Simulation summary

| Crystal | Space group | Case | Method | Result | experiment |
|---|---|---|---|---|---|
| Ca3Cu5O8 | P4/mmm | - | r2SCAN+U | mass density 4.98 g cm⁻³ | - |
| MgGaAlO₄ | Imma | - | r2SCAN meta-GGA | mass density 4.55 g cm⁻³; energy relative to the most stable decomposition products 18 meV atom⁻¹; cohesive energy of the solid 5.61 eV/atom | - |
| LiWSbO₆ | Pbcn | - | r2SCAN meta-GGA | mass density 6.81 g cm⁻³; energy relative to the most stable decomposition products 59 meV atom⁻¹; cohesive energy of the solid 5.21 eV/atom | - |
| β1-trinickel silicide | - | - | r2SCAN meta-GGA | mass density 8.15 g cm⁻³; energy relative to the most stable decomposition products -19 meV atom⁻¹; cohesive energy of the solid 5.09 eV/atom; total density of states (TDOS) at E_F 0.51 per eV per atom | density 7.87 g/cm³ (cubic, calculated from X-ray lattice constants) |
| lithium azide | C2/m | - | r2SCAN meta-GGA | mass density 1.90 g cm⁻³; energy relative to the most stable decomposition products 52 meV atom⁻¹; cohesive energy of the solid 4.15 eV/atom | density 1.83 g/cm³ (298 K) |
| UWO6 | P-1 | no spin | r2SCAN+U | mass density 6.92 g cm⁻³ | - |
| Th₃As₄ | Pnma | - | HSE06 hybrid DFT | mass density 8.80 g cm⁻³; energy relative to the most stable decomposition products 175 meV atom⁻¹ | - |
| Ti₃BeB₅ | R32 | - | r2SCAN meta-GGA | mass density 4.30 g cm⁻³; energy relative to the most stable decomposition products 25 meV atom⁻¹; cohesive energy of the solid 6.35 eV/atom; total density of states (TDOS) at E_F 0.22 per eV per atom | - |
| lithium indium oxide | Pna2₁ | - | r2SCAN meta-GGA | mass density 5.01 g cm⁻³; energy relative to the most stable decomposition products 77 meV atom⁻¹; cohesive energy of the solid 4.29 eV/atom | - |
| NaLi2YP2 | P-3m1 | - | r2SCAN+rVV10 | mass density 2.98 g cm⁻³; energy relative to the most stable decomposition products 9 meV atom⁻¹; cohesive energy of the solid 3.71 eV/atom | - |
| InTi₅N₄ | P-3m1 | - | r2SCAN meta-GGA | mass density 5.98 g cm⁻³; cohesive energy of the solid 6.11 eV/atom; total density of states (TDOS) at E_F 0.426 per eV per atom | - |
| CaBe2As2 | P-3m1 | - | r2SCAN meta-GGA | mass density 3.92 g cm⁻³; energy relative to the most stable decomposition products -105 meV atom⁻¹; cohesive energy of the solid 3.84 eV/atom | - |